Simulation summary

Compound; Space group; System; expt.; Method; Remark; Result
monoclinic Mg₆Pd₅HfBr₃₆; C2; substitutional lithium on the magnesium site; -; derived from HSE06, and from the study of a defect (r²SCAN+rVV10, against HSE06's band edges, with one trapped carrier's self-interaction removed); -; depth of the dopant acceptor level from the nearest band edge 0.85 eV
orthorhombic Mo₃IrZn; Cmmm; -; -; r2SCAN; -; mean atomic volume 14.9 Å3/atom
Ga7AlSb8; F-43m; -; -; HSE06; -; bandgap calculated with spin–orbit coupling (SOC) 0.69 eV
monoclinic GdYSiO₅; P2₁/c; -; -; HSE06; the magnetic order is undecided; magnetic moment 0.00 μB per atom
Ag2BeSiS4; Pc; -; -; r²SCAN+rVV10; -; formation energy from the elements -0.65 eV/atom
orthorhombic Ca₂NiSi₃; Fddd; -; -; r2SCAN; -; bulk modulus B 77 GPa
Pr8RhV4O20(AsO4)3; I-42m; -; -; r2SCAN; -; formation energy from the elements -2.80 eV/atom
cubic IrInSn; F-43m; -; -; r2SCAN; -; bulk modulus B 127 GPa
rhombohedral La₂YPt₂; R-3; hydrogen at an interstitial site; -; r2SCAN; -; "H binding energy (one added atom) 0.97 eV; relaxation volume Ω_rel of an interstitial hydrogen atom -2.4 Å³; ΔM_tot of the cell on adding one H atom 0.00 μB"
orthorhombic magnesium tin nitride; -; -; -; HSE06; -; formation energy from the elements -0.36 eV/atom
KBa3Sn2TaO10; P4/mmm; -; -; r²SCAN, for its lowest face; -; surface energy γ 0.34 J m-2
tetragonal Mg₃Pd₂₀Si₆; I4/mmm; -; -; HSE06; -; calculated bandgap energy 0.00 eV
tetragonal NbO(AsO₄); P4/n; -; -; r2SCAN; -; calculated bandgap energy 3.66 eV
tetragonal RbAlTe₂; I-42d; (110) surface; -; r²SCAN+rVV10; -; E_surf 0.36 J m-2
wurtzite magnesium selenide; P6₃mc; -; MgSe (zinc blende, F-43m): band gap 4.05 eV (300 K); G0W0 with spin-orbit coupling; -; calculated bandgap energy 4.48 eV
Ti6NbV7S26; P-3; (0001) surface; -; the study of adsorption in HSE06+D4 (starting from r²SCAN's structures); on one of two sides that nearly tie; H adsorption energy (HSE06+D4) -0.78 eV
tetragonal Ti₄TaGe₃; I4/mcm; -; -; r2SCAN; -; mean atomic volume 16.1 Å3/atom
monoclinic ZnInSb₂Se₄S₂; P2₁/m; (001) surface; -; r²SCAN+rVV10; -; E_vac − EF 5.65 eV
rhombohedral Rb₄Hf₅O₁₂; R-3; -; -; r²SCAN+rVV10; -; calculated bandgap energy 4.62 eV
columbite-type magnesium metavanadate; -; -; -; r2SCAN; -; bulk modulus B 149 GPa
trigonal Pd₉B; P-31m; (0001) surface, slab: large; -; RPBE; -; "E_ads(H) from RPBE -0.53 eV; E_ads(O) from RPBE 1.21 eV; ΔE_H* − ΔE_O* (RPBE) -1.74 eV"
Ba2Sc12Pd10CuSb12S2; P-4m2; -; -; r2SCAN; -; formation energy from the elements -1.20 eV/atom
trigonal Ag₂HfO₃; P31m; -; -; HSE06; -; "calculated minimum vertical gap between the valence and conduction bands 2.27 eV; bandgap calculated with spin–orbit coupling (SOC) 2.12 eV"
trigonal SrCaIr₄; P-3m1; -; -; r2SCAN; -; "G 72 GPa; tensile modulus 191 GPa"
tetragonal Sm₃Y₂Pt₂Bi; I-42m; hydrogen at an interstitial site; -; r2SCAN; 4f moments left out; "H binding energy (one added atom) 1.11 eV; relaxation volume Ω_rel of an interstitial hydrogen atom 0.8 Å³; ΔM_tot of the cell on adding one H atom 0.00 μB"
L12 Co₃Al; -; -; -; r2SCAN; -; magnetic moment 1.14 μB per atom
orthorhombic AcWO₄; Cmcm; -; -; r2SCAN; -; "G 72 GPa; tensile modulus 182 GPa"
orthorhombic RbAlTiO₄; Pna2₁; -; -; r²SCAN+rVV10; -; calculated bandgap energy 5.16 eV
tetragonal BaCu₂O₂; I4₁/amd; -; -; HSE06; -; calculated bandgap energy 2.61 eV
monoclinic Rb₂Ir₃O₈; C2/m; neutral oxygen-site vacancy, O-rich; -; r2SCAN; -; formation enthalpy 2.68 eV
monoclinic LiBeAlSi₃As₆; P2₁; -; -; the study of doping limits (r²SCAN, against HSE06's band edges); -; "EF − EV at the p-type doping limit 0.74 eV; n-type doping limit below the conduction band minimum 0.55 eV; minimum of the electron and hole doping limits 0.55 eV"
monoclinic MgZn₅Ti₁₂O₃₀; Pm; -; -; r2SCAN; -; formation energy from the elements -2.96 eV/atom